Computed values

crystal; space group; case; theory; remark; result
InGa5P3As3; Pm; +2% uniaxial strain along [001]; PBEsol; -; "longest Ga–neighbour distance in the first coordination sphere 2.478 Å; average transverse strain -0.505 %"
ordered In₀.₅Ga₀.₅Te; I222, orthorhombic; -; r2SCAN; -; longest Ga–neighbour distance in the first coordination sphere 3.655 Å
ordered Ga₀.₅Al₀.₅P; Cm, monoclinic; +1.6% isotropic strain within the (001) plane; PBEsol; -; "longest Ga–neighbour distance in the first coordination sphere 2.383 Å; out-of-plane strain normal to (001) -1.250 %"
GaAlO₃; Cm, monoclinic; -0.8% isotropic strain within the (001) plane; PBE; -; "longest Ga–neighbour distance in the first coordination sphere 2.101 Å; out-of-plane strain normal to (001) 0.448 %"
In₂Ga₂SeTe₃; Fmm2, orthorhombic; -1.5% isotropic strain within the (001) plane; LDA; -; "longest Ga–neighbour distance in the first coordination sphere 2.636 Å; out-of-plane strain normal to (001) 1.121 %"
Ga₂Al₂AsP₃; Fmm2, orthorhombic; uniaxial strain ε = +2% along [010]; PBE; -; "longest Ga–neighbour distance in the first coordination sphere 2.468 Å; average transverse strain -0.465 %"
InGaAlSb₃; Imm2, orthorhombic; uniaxial strain ε = +0.5% along [001]; PBEsol; -; "longest Ga–neighbour distance in the first coordination sphere 2.675 Å; average transverse strain -0.166 %"
Y₃GaO₆; Cmc2₁, orthorhombic; uniaxial strain ε = +1% along [001]; PBEsol; -; "longest Ga–neighbour distance in the first coordination sphere 1.878 Å; average transverse strain -0.265 %"
In₃GaP₂As₂; Cm, monoclinic; +2% isotropic strain within the (001) plane; PBE; -; "longest Ga–neighbour distance in the first coordination sphere 2.528 Å; out-of-plane strain normal to (001) -1.702 %"
InGaS₃; C2/m, monoclinic; -1% isotropic strain within the (100) plane; PBE; -; "longest Ga–neighbour distance in the first coordination sphere 2.334 Å; out-of-plane strain normal to (100) 2.269 %"
In₂GaAl₃P₆; Cm, monoclinic; uniaxial strain ε = -2% along [010]; PBEsol; -; "longest Ga–neighbour distance in the first coordination sphere 2.405 Å; average transverse strain 0.524 %"
LiGaAsCl; I2₁2₁2₁, orthorhombic; +1% isotropic strain within the (010) plane; PBE; doubtful; longest Ga–neighbour distance in the first coordination sphere 2.681 Å
ordered Ga₀.₂Al₀.₈P; Imm2, orthorhombic; -; r2SCAN; -; longest Ga–neighbour distance in the first coordination sphere 2.369 Å
SbGaSe₂Te; Cm, monoclinic; uniaxial strain ε = +1.2% along [001]; PBE+D3(BJ); -; "longest Ga–neighbour distance in the first coordination sphere 2.821 Å; average transverse strain -0.454 %"
ScGa₂AlO₆; Cm, monoclinic; -0.75% isotropic strain within the (100) plane; PBE; -; "longest Ga–neighbour distance in the first coordination sphere 2.001 Å; out-of-plane strain normal to (100) 0.700 %"
In₅Ga₃Se₅S₃; Pm, monoclinic; +3% isotropic strain within the (001) plane; r2SCAN+D3(BJ); -; "longest Ga–neighbour distance in the first coordination sphere 2.629 Å; out-of-plane strain normal to (001) -2.262 %"